Pm-3n Nb3Au(100) on P21/c La2SiO5(100)
functional: r2SCAN+rVV10
shortest interatomic distance across the interface: 2.08 Å
interface dipole potential: 2.39 eV